Calculated properties

PBEsol gives barium strontium gold arsenide (BaSrAuAs) in F-43m (remark: doubtful) an average electronic part of the relative permittivity of 23.10, a mean κ_lat (T = 300 K) of 0.834 W/(m·K), an average κL at room temperature (isotopically pure) of 0.834 W/(m·K) and a n_avg (long-wavelength limit, mean over directions) of 4.806.

PBEsol gives W2TiAl in P42/mmc a formation energy per atom of -0.13 eV atom⁻¹.

In the lab, unstrained CrS (C2/c) shows an ordered moment of 3.4 μB (for Cr, 77 K). PBEsol predicts that CrS in P63/mmc (on the lattice of CrSe) has a density of states N(E) averaged over approximately EF ± 0.2 eV of 0.745 states/eV per atom, a Fermi velocity averaged over the Fermi surface of 3.156 10⁵ m/s, a spin polarization ratio near the Fermi energy of 49.92 % and a largest on-site spin moment of 3.376 Bohr magnetons.

r2SCAN predicts that intermetallic BaIn2Ga2 in I4/mmm (biaxial ε∥ = +1.2%, (110) plane) has a strain component in the direction normal to (110) of -0.717 %.

r2SCAN gives BaAl2 in Fd-3m a formation energy per atom of -0.24 eV atom⁻¹.

MS-B86bl predicts that intermetallic Cu2In in Cmcm (under an applied pressure of 4 GPa) has an atomic volume of 14.3 Å^3/atom.

PET-MAD-S 1.6 (machine-learned potential) predicts that Ag2 Hg1 S3 Sn1 Te1 in Cm has a lowest zone-center optical phonon frequency (negative if imaginary) of 21.83 cm-1.

optB88-vdW predicts that strontium hafnium oxide (SrHfO3) in Cmcm (biaxial ε∥ = +1.5%, (001) plane) has an atomic volume of 14.0 Å^3/atom.

LDA gives yttrium scandium vanadium oxide (YScV2O8) in I-4 (biaxial ε∥ = -1.5%, (001) plane) an atomic volume of 10.4 Å^3/atom.

WC predicts that Ge1 In1 Sb1 Te3 in P3m1 (constrained to the InGeGaTe3 lattice) has a density of states N(E) averaged over approximately EF ± 0.2 eV of 0.151 states/eV per atom.

r²SCAN+D3(BJ) predicts that S in Cmme has a lowest zone-center optical phonon frequency (negative if imaginary) of 65.13 cm-1.

HSE06 predicts that TaNbCo3Cu in R3m has a lowest zone-center optical phonon frequency (negative if imaginary) of -52.07 cm-1.

PBEsol predicts that Mg1 S3 Se1 Zn3 in Amm2 has a calculated band gap Eg of 1.86 eV.

PET-OMAD-S+D3(BJ) (machine-learned potential) predicts that potassium calcium telluride (K2CaTe2) in Ibam has a bulk modulus B of 17 GPa.

MACE-MPA-0 (machine-learned potential) gives Ti4V2CN in P-3m1 a lowest zone-center optical phonon frequency (negative if imaginary) of -44.70 cm-1.

AM05 predicts that rubidium nickel selenide (RbNiSe2) in I-4m2 has an atomic volume of 25.2 Å^3/atom.

PBEsol gives aluminum vanadium oxide (AlVO4) in P2/c a static relative permittivity of 33.3.

PBEsol predicts that beryllium zinc telluride (BeZnTe2) in I-42d has a directional harmonic mean hole mass ⟨1/mh*⟩⁻¹ of 0.255 m_0, a shear modulus (VRH average) of 31.39 GPa, a Young's modulus (Voigt–Reuss–Hill average) of 79.17 GPa, a total energy with respect to the P-4m2 structure of -12.73 meV atom⁻¹ and a Poisson's ratio (Voigt–Reuss–Hill average) of 0.261.

N12 gives intermetallic MgLaCuAu in R3m an atomic volume of 22.0 Å^3/atom.

SevenNet-l3i5 (machine-learned potential) predicts that Cl1 F3 Pd1 Rb2 in Amm2 (+2.25% [001]/[010] shear strain) has an energy relative to the unstrained structure of 0.452 meV atom⁻¹ and a shear stress of 0.262 GPa.

r2SCAN predicts that Y2AgAuTe in P-6m2 has a lowest zone-center optical phonon frequency (negative if imaginary) of 46.38 cm-1.

EV93 gives Cs2 O8 Pb1 Se2 in R-3m a directional harmonic mean hole mass ⟨1/mh*⟩⁻¹ of 2.918 m_0.

r2SCAN gives Cs1 In1 O4 Rb1 Sc1 in P2/m an atomic volume of 15.9 Å^3/atom.

SCAN0 gives Al2NP in R3m (-3.6% biaxial strain in the (0001) plane) a calculated band gap Eg of 0.67 eV.

r2SCAN predicts that Br1 Fr2 I4 Li3 in C2/m has a static relative permittivity of 10.1.

PET-OMat-S (machine-learned potential) gives lead oxide (PbO2) in C2/m (uniaxial strain ε = +1% along [010]) a lowest zone-center optical phonon frequency (negative if imaginary) of 71.49 cm-1.

HSE06 gives Cd1 O6 Te1 Zn2 in R3 (remark: doubtful: it includes the strain energy of another functional's geometry) a formation energy per atom of -1.25 eV atom⁻¹.

PBEsol gives intermetallic In8SnPb in C2/m (biaxial ε∥ = -1.6%, (010) plane) (remark: doubtful: the k-mesh, or the interpolation on it, may be too coarse) an energy relative to the unstrained structure of 2.310 meV atom⁻¹.

r2SCAN gives tantalum titanium nitride (Ta2TiN3) in Amm2 a density ρ of 11.96 g/cm³, a mean nearest-neighbor separation of 2.192 angstrom, a lattice constant a of 2.825 angstrom, a b of 2.923 angstrom, a c lattice constant of 15.19 angstrom and a mean distance d_avg of the 6 nearest atoms from the Ti site of 2.197 angstrom.

r2SCAN gives intermetallic Sc3Ru2Pt in Cmmm (constrained to the Sc3Ru2Ni lattice) an electron-phonon resistivity at 300 K of 5.0 micro-ohm cm.

LDA gives copper cadmium gallium sulfide (CuCdGaS3) in Cm (constrained to the CuCdAlS3 lattice) (remark: doubtful: the gap is so narrow that the bands may be crossed or inverted) a calculated min. direct gap of 0.136 eV.

SCAN predicts that intermetallic Ti2MoPd in Fm-3m has a density of states N(E) averaged over approximately EF ± 0.2 eV of 0.390 states/eV per atom and a Fermi velocity averaged over the Fermi surface of 3.665 10⁵ m/s.